{"compound": "orthorhombic La₄PtSeS₂", "space_group": "Imma, No. 74", "system": "Imma order with 62% unlike pairs", "method": "r2SCAN+SOC", "remark": "doubtful: it includes the strain energy of another functional's geometry", "energy relative to the P2/m ordering [meV/atom]": 7.194}